crystal  space group  case  theory  remark  result
Ru5Si3  P63/mcm  neutral Si vacancy, 32-atom cell  DFT (r2SCAN)  -  mean density of states in a window of roughly ±0.4 eV centred on EF 0.679 states/eV per atom
Y4AgZn  P4/mmm, #123  neutral vacant yttrium site (next to 4 Zn), 24 atoms/cell  hybrid DFT (HSE06)  -  mean density of states in a window of roughly ±0.4 eV centred on EF 0.843 states/eV per atom
HfTi7C4N4  R3m, #160  bismuth incorporated on the titanium sublattice (site 6 of 7), 14.3% Bi-doped  DFT (PBEsol)  doubtful  mean density of states in a window of roughly ±0.4 eV centred on EF 0.207 states/eV per atom
MgSc4PtCu2  R-3m, #166  neutral vacant copper site, 32 atoms/cell  r2SCAN+SOC  -  mean density of states in a window of roughly ±0.4 eV centred on EF 0.743 states/eV per atom
VW4CrN6  P3m1, #156  indium incorporated on the chromium sublattice, 1-in-4 replacement  DFT (PBEsol)  -  mean density of states in a window of roughly ±0.4 eV centred on EF 0.438 states/eV per atom; spin polarisation near the Fermi level 9.25 %; total magnetization of the cell 4.571 Bohr magnetons; maximum local spin moment 1.274 Bohr magnetons
RhPt4Al5  P4/m  neutral N interstitial, 30-atom cell  r2SCAN+SOC  -  mean density of states in a window of roughly ±0.4 eV centred on EF 0.277 states/eV per atom
Rh3Bi2S2  R-3m, #166  -  DFT (r2SCAN)  -  mean density of states in a window of roughly ±0.4 eV centred on EF 0.515 states/eV per atom
Mn5Al8  R3m, #160  nickel incorporated on the manganese sublattice (next to 8 Al and 4 Mn), 1-in-10 replacement  DFT (r2SCAN)  -  mean density of states in a window of roughly ±0.4 eV centred on EF 0.459 states/eV per atom; spin polarisation near the Fermi level -23.31 %; total magnetization of the cell 25.88 Bohr magnetons; maximum local spin moment 3.406 Bohr magnetons